Simulation summary

Cd2 Mg2 S3 Te1 in R3m, rhombohedral, bismuth atom occupying a tellurium lattice site (Bi_Te), 1 in 4; HSE06; computed occupied-unoccupied gap 0.000 eV
TiAl2Cl8 in C2/c; DD-RSH-CAM; computed occupied-unoccupied gap 5.684 eV; largest single-site spin moment (m_max) 1.700 Bohr magnetons
H2 O5 Se1 V1 in P-1, triclinic, sulfur atom occupying an oxygen lattice site (S_O) (next to 1 Se and 2 V), 1 in 20; DSH; computed occupied-unoccupied gap 5.011 eV; net spin magnetisation per cell 4 Bohr magnetons; largest single-site spin moment (m_max) 0.905 Bohr magnetons
As2 Ca1 in P21/m, monoclinic, germanium atom occupying an arsenic lattice site (Ge_As) (site 2 of 2), 1 in 16; PBEsol; computed occupied-unoccupied gap 0.000 eV
Mg1 S1 Se7 Zn7 in Cm, monoclinic, neutral interstitial magnesium (Mg_i), 32-atom cell; CAM-B3LYP; computed occupied-unoccupied gap 3.522 eV
Li1 O6 Ru1 Sc2 in P21/c, monoclinic, calcium atom occupying a scandium lattice site (Ca_Sc), 1 in 8; HSEsol (remark: not the ground state); computed occupied-unoccupied gap 0.968 eV; net spin magnetisation per cell 11 Bohr magnetons; largest single-site spin moment (m_max) 1.778 Bohr magnetons
CuIn2Se3Cl in P1, neutral In vacancy (site 2 of 2), 35-atom cell; RS-DDH; computed occupied-unoccupied gap 1.221 eV; net spin magnetisation per cell 1 Bohr magnetons; largest single-site spin moment (m_max) 0.310 Bohr magnetons
Al2 As7 Ga1 In4 in Cm, monoclinic, neutral arsenic-site vacancy (V_As) (site 4 of 7), 42-atom cell; r²SCAN; computed occupied-unoccupied gap 0.000 eV